Computed values

[r2SCAN+rVV10] Si(001)-(2×1):Cl surface, apart from the reacting sites, reaction SiH4(g) → SiH3* + H* (dissociative adsorption) at the two atoms of one dimer (bare Si and bare Si), 2.36 nm² cell (remark: not checked against measurements): adsorption energy prior to reaction, negative for binding = -0.55 eV, reaction energy from separated reactants to product = -2.41 eV